rhombohedral Hf2ZrN2 (R3m); r2SCAN; room-temperature resistivity: 97 μΩ-cm
Y2CuAg (Amm2); HSE06; formation energy: -0.3 eV atom⁻¹